crystal  symmetry  theory  formation enthalpy [eV/atom]
MgGa2Te4  I-42m  rev-vdW-DF2  -0.44